DFT results

1. bare monoclinic HfO2(-111), surface O atom (bonded to 2 Hf, and to Mo of the adsorbate; 0.2 Å above the adsorbate-free surface's top heavy atom) beside reacted MoF6 (split into F5Mo (on Hf and O) and F (on Hf)), coverage 0.76 per nm²: r²SCAN+rVV10 (remark: other products may be lower) shortest bond length O-Hf 2.34 Å, longest bond length O-Hf 2.36 Å, bond length O-Mo (to the adsorbate) 1.80 Å